When SnS (herzenbergite, GeS type, Pnma) is measured, the density is 5.197 g/cm³ (298 K, X-ray diffraction). We ran HSE06 on SnS (space group P2₁/m, No. 11) and found that its lattice constant a is 4.326 Å, its lattice constant b is 4.015 Å, its lattice constant c is 6.007 Å, its density is 5.041 g/cm³, its mean distance to the nearest neighbour is 2.623 Å and its β of the conventional cell is 107.8 °.